First-principles data

Compound  Case  Method  Remark  Hopping barrier to a neighbouring vacant Ru site [eV]
Na on Ru's site in amorphous Ru50Ti50  mean over sites  RPBE on r²SCAN geometries  not checked against measurements; a learned potential made the glass; some hops end in hardly any well; only 1 site gave a value; sites were chosen for an easy hop of the host's atom  0.07
Li on Ru's site in amorphous Ru50Zr50  mean over sites  RPBE on r²SCAN geometries  not checked against measurements; a learned potential made the glass; some hops end in hardly any well; sites were chosen for an easy hop of the host's atom  0.53
Bi_Ru substitutional defect in amorphous Ru50Ta50  site average  PBEsol on r²SCAN geometries  not checked against measurements; a learned potential made the glass; only 1 site gave a value; sites were chosen for an easy hop of the host's atom  0.49